DFT results

At the Eliashberg theory (on r²SCAN's linear response, with PBEsol's spin-orbit correction) level, CTaV2 [I4/mmm] (spin-orbit: if heavy) shows a ξ_0 (clean limit, r2SCAN + any SOC correction) of 2094 nm and a λ⟨ω²⟩ (r2SCAN, with any SOC correction) of 420 meV². According to Eliashberg theory (on r²SCAN's linear response, with PBEsol's spin-orbit correction), Pd3Te8 [R-3] has a ξ_0 (clean limit, r2SCAN + any SOC correction) of 232 nm, a λ⟨ω²⟩ (r2SCAN, with any SOC correction) of 81 meV² and a logarithmic moment ω_log of the Eliashberg spectral function at the r2SCAN level, after any spin-orbit correction of 9.6 meV.